Computed values

CaCu4In8 (I4/mmm)
functional: r2SCAN meta-GGA
CIELAB lightness L*: 90
CIELAB red-green coordinate a*: 0.00
yellowness (b*): -1
C* value in CIELAB color space: 1

RhTeS2 (R-3m)
functional: r2SCAN meta-GGA
CIELAB lightness L*: 73
CIELAB red-green coordinate a*: 6
yellowness (b*): 2
C* value in CIELAB color space: 6